Calculated properties

BLYP run on Sr2CuO3 in Immm, (100) surface, 7.1 Å film finished: density of states within about 0.2 eV of the Fermi energy = 0.170 states/eV per atom
DFT-LDA run on O4VW in P21, #4 finished: calculated band-gap energy = 0.00 eV
HSE06@PBE run on orthorhombic Se2Si, neutral vacancy on the Se sublattice, 36 atoms per supercell finished: calculated largest energy gap near the Fermi level = 2.594 eV, calculated ε(lowest unoccupied) − ε(highest occupied) = 2.594 eV; vs expt.: undoped Se2Si (phase not stated): band gap 2.4 eV
DFT (PBE) run on BaSrScTaO6 in F-43m (remark: doubtful) finished: hole conductivity effective mass (directional harmonic mean) = 1.314 m_0
DFT (PBEsol) run on Li2NbO6Ta in R3, #146, Li-site Zn (site 1 of 2), site fraction 1/8 (remark: doubtful: it includes the strain energy of another functional's geometry) finished: substitution energy E_sub = 2.80 eV
DFT (PBEsol) run on CrNi3 in I4/mmm, #139, (100) slab, film thickness 6.9 Å (remark: not the ground state) finished: specific surface energy = 2.86 J m⁻²
DFT-LDA run on LiBeAs in P4/nmm, (100) surface, 7.5 Å film finished: conduction band minimum below the vacuum level = 3.09 eV
DFT (r2SCAN) run on γ-GaSe in R3m, #160 (remark: doubtful: it includes the strain energy of another functional's geometry) finished: ΔHf = -0.69 eV/atom; vs expt.: GaSe (phase not stated): formation enthalpy -35 kcal/mol (298 K, combustion calorimetry)
PET-OMAD-S+D3(BJ) (machine-learned potential) run on S5Sb4Se in Cm, #8, 2D slab, 3 layers thick finished: energy of cleavage = 0.60 J m⁻²
DFT (PBEsol) run on Mo4S3SeTe4, Mo-site W (next to 2 S, 1 Se and 3 Te) in a sheet, site fraction 1/16 finished: calculated largest energy gap near the Fermi level = 1.228 eV, calculated ε(lowest unoccupied) − ε(highest occupied) = 1.228 eV
DFT (r2SCAN) run on N2NbTi in P-6m2, #187, (11-20) slab, film thickness 5.8 Å (remark: doubtful: it includes the strain energy of another functional's geometry) finished: specific surface energy = 2.82 J m⁻²
EAM (force field) run on Au2Ta5Zr in P-4m2, #115 finished: bulk modulus B0 = 170 GPa
DFT (PBE) run on O3PbZr in Amm2, #38 finished: calculated band-gap energy = 2.71 eV
non-SCC DFTB+LJ (tight binding) run on BN in P-6m2, sheet, 2 layers finished: electron band mass = 0.53 m_0
PET-OMat-S (machine-learned potential) run on N3Sc2Y in Immm, #71 finished: bulk modulus B0 = 174 GPa
DFT (PBE) run on O8TaTi2V in P1, #1 finished: ΔHf = -2.80 eV/atom
DFT (PBEsol) run on Au in Im-3m, #229, (110) slab, film thickness 11.5 Å finished: density of states within about 0.2 eV of the Fermi energy = 0.309 states/eV per atom
DFT (PBE) run on Ba2MnSnO6 in P-3m1 finished: lattice parameter along the a axis = 5.885 angstrom, lattice constant c = 5.267 angstrom, ρ = 5.721 g cm⁻³, average nearest-neighbor distance = 2.140 angstrom, mean separation ⟨d⟩ between barium and its 9 closest neighbors = 2.918 angstrom
DFT-LDA run on CdSe2Zn in R3m, #160, (11-20) slab, film thickness 6.1 Å finished: specific surface energy = 0.47 J m⁻²
DFT (PBE) run on Al5GaN6 in R3, #146, neutral vacancy on the Al sublattice (site 1 of 3), vs. pure elements, 48 atoms/cell finished: formation enthalpy = 9.02 eV
DFT (PBEsol) run on Cd5S3SeTe in R3m, #160, (11-20) slab, film thickness 8.5 Å finished: specific surface energy = 0.31 J m⁻²
WC run on Cd4SeS2Te in Pm finished: average volume per atom = 27.9 A^3/atom
PET-OMat-S (machine-learned potential) run on Cu3LaPt2 in P6/mmm, #191 finished: bulk modulus B0 = 126 GPa
PET-OMat-S (machine-learned potential) run on AuLa2Pt in Amm2, #38 (remark: without LO-TO splitting) finished: highest Γ-point phonon frequency = 124 1/cm
AM05 run on GeSi2 in C2/c, #15, (001) slab, d_slab = 6.5 Å, hydrogen termination (remark: doubtful: it includes the strain energy of another functional's geometry) finished: surface formation energy with respect to the bulk and H2 molecules = 0.108 J m⁻²
DFT (PBE) run on Al3InO6 in R3, #146, Al-site Si (site 1 of 3), site fraction 1/12 finished: calculated largest energy gap near the Fermi level = 3.237 eV, calculated ε(lowest unoccupied) − ε(highest occupied) = 0.000 eV
PET-OMat-S (machine-learned potential) run on K3NbSe4 in R3c, #161 finished: ΔHf = -1.11 eV/atom
HSEsol run on WMoSe4 in C2/m, sheet, 1 layer finished: conduction band minimum below the vacuum level = 3.75 eV
HSE06@PBE run on O2Si in P6322, #182 finished: calculated largest energy gap near the Fermi level = 7.255 eV, calculated ε(lowest unoccupied) − ε(highest occupied) = 7.255 eV; vs expt.: O2Si (amorphous, fused silica): band gap 9.0 eV (298 K)
DFT (r2SCAN) run on CdLi4Mg3 in R-3m, #166, neutral vacancy on the Mg sublattice (8-fold site), 32 atoms per supercell finished: density of states within about 0.4 eV of the Fermi energy = 0.329 states/eV per atom
DFT (PBE) run on HfN2TiZr2 in Amm2, #38, (010) slab, film thickness 7.7 Å finished: average nearest-neighbor distance = 2.168 angstrom, extent of the slab's atomic coordinates along the surface normal = 6.625 angstrom, shortest nearest-neighbor distance = 2.118 angstrom
DFT (PBE) run on CoNi2Si6 in Immm, #71, (100) slab, film thickness 5.7 Å finished: calculated band-gap energy = 0.00 eV